r2SCAN run on Ti3Pd12Cd in P4/mmm finished: crystallographic density D_x = 10.57 g/cc, formation energy ΔE_cp relative to the most competing phases = -5 meV atom⁻¹, atomisation energy per atom = 4.61 eV atom⁻¹, total DOS at the Fermi energy = 0.36 per eV per atom
the study of a defect (r2SCAN, against HSE06's band edges) run on SnS2 in Fd-3m, substitutional vanadium on the tin site finished: defect formation energy for a midgap Fermi level, minimized over the allowed atomic chemical potentials = 0.89 eV
r2SCAN run on Li4Ag4In(001) surface in I4/mmm finished: work function φ = 3.57 eV
r2SCAN run on Fe3B2 in Cmmm finished: V/N = 9.0 Å³/atom